{"formula": "tetragonal ordered Cd0.2Zn0.8Se0.8Te0.2", "sg": "I-4m2", "xc": "PET-OMAD-S (machine-learned potential)", "elastic stiffness constant C44 [GPa]": 31.75, "Poisson's ratio (Voigt–Reuss–Hill average)": 0.319, "longitudinal sound velocity vl (polycrystalline) [km/s]": 3.991, "transverse wave speed cT in a polycrystalline solid [km/s]": 2.058, "Debye temperature from elastic constants [K]": 236.0}
{"formula": "orthorhombic Ba2SrCl6", "sg": "Immm", "case": "scandium dopant on a strontium site, 1 of 4 replaced", "xc": "HISS", "calculated largest energy gap near the Fermi level [eV]": 3.806, "calculated HOMO-LUMO gap [eV]": 3.303, "net spin magnetization integrated over the cell [Bohr magnetons]": 1, "maximum local spin moment [Bohr magnetons]": 0.842}
{"formula": "tetragonal YV2Pd9", "sg": "P4/mmm", "case": "neutral yttrium-on-vanadium antisite defect, 24-site supercell", "xc": "r2SCAN meta-GGA", "density of states within about 0.4 eV of the Fermi energy [states/eV per atom]": 0.581, "maximum local spin moment [Bohr magnetons]": 1.491}
{"formula": "ordered Sn0.5Ge0.5Te", "case": "sulfur dopant on a tellurium site (5-fold site) in a sheet, 1 of 18 replaced", "xc": "r2SCAN meta-GGA", "length of lattice vector a [Å]": 4.279, "length of lattice vector b [Å]": 4.740, "geometric thickness (center to center of the outermost atoms) [Å]": 3.032, "⟨dNN⟩ (dopant site, 5-fold coordination) [Å]": 2.936, "relative variation of the area per atom [%]": -0.926}